Simulation summary

formula	case	method	remark	surface stress σs parallel to the 5.13 Å side of the cell (+ tensile, − compressive) [N/m]	surface stress f⊥ (perpendicular to the 5.13 Å cell edge, positive for tension) [N/m]	absolute in-plane shear surface stress parallel to the 5.13 Å cell edge [N/m]
isolated slab with 8 metal-atom layers built from bulk P21/c ZrO2 in the (011) orientation	O → 2 Cl substitution, 1 per 38 Å² on each side	r2SCAN+rVV10	not checked against measurements	-1.55	1.20	0.40